Simulation summary

Crystal & Symmetry & Case & Theory & Formation energy E_f [eV] \\
\hline
ordered Hf0.5Zr0.5S1.5Se0.5 & P3m1, No. 156 & V(S)[0] (site 1 of 3), relative to the pure elements, supercell of 24 atoms & PBE+D3(BJ) & 4.35 \\